First-principles data

Mg2SSe (P4/mmm, tetragonal), superlattice with a 3 + 3 repeat by DD-RSH-CAM -> calculated band gap 3.35 eV
C4O6 (P21/c, monoclinic) by HSE06+D3(BJ) -> calculated band gap 5.05 eV
Mo2N5TaW2 (P3m1, trigonal) by PBEsol -> calculated band gap 0.00 eV
NaSe (R3m, rhombohedral) by GW (G0W0 from HSE06) -> calculated band gap 2.45 eV
N2NbY (R-3m, rhombohedral) by LDA -> calculated band gap 0.00 eV
AlGaN3Sc (I4mm, tetragonal) by TASK -> calculated band gap 1.67 eV
Ag3CuO2 (C2/m, monoclinic) by HSE06 -> calculated band gap 1.40 eV
Co2La2SiSn (P4mm, tetragonal) by LDA -> calculated band gap 0.00 eV
IrRuSi4Ti4 (C2/m, monoclinic) by HISS -> calculated band gap 0.00 eV
OSn (Pca21, orthorhombic) by sX-LDA -> calculated band gap 1.91 eV; vs measured: OSn (P4/nmm): band gap 0.7 eV
Cu3Ga2O6Sc (C2/m, monoclinic) by HSE06 -> calculated band gap 2.86 eV
CaCo2Zr (P4/mmm, tetragonal) by HSE06 -> calculated band gap 0.00 eV